DFT results

[PW91] tetragonal Al2 Co1 Ti1 (P4/mmm) (remark: doubtful: it includes the strain energy of another functional's geometry): formation energy from the elements = -0.48 eV per atom
[SevenNet-l3i5+D3(BJ) (machine-learned potential)] chalcopyrite cadmium silicon arsenide (I4̄2d): formation energy from the elements = -0.09 eV per atom; vs measured: formation enthalpy -74.5 kJ/mol
[DFT-PBE] Ni5In4Sn3 (I4mm): formation energy from the elements = -0.18 eV per atom
[SevenNet-l3i5 (machine-learned potential)] CoAs (P63mc): formation energy from the elements = 0.00 eV per atom; vs measured: CoAs (CoP type, Pnma): formation enthalpy -13.6 kcal/mol (298 K)
[vdW-DF2] trigonal Mo1 Te4 W1 (P3̄m1): formation energy from the elements = -0.01 eV per atom
[PET-OMat-S (machine-learned potential)] cubic Na3 Nb1 Se4 (I4̄3m): formation energy from the elements = -0.96 eV per atom
[DFT-PBEsol] trigonal Hg3 S1 Te5 Zn3 (P3m1): formation energy from the elements = -0.24 eV per atom
[DFT-PBEsol] LaYO3 (P-3m1) (remark: doubtful: it includes the strain energy of another functional's geometry): formation energy from the elements = -3.52 eV per atom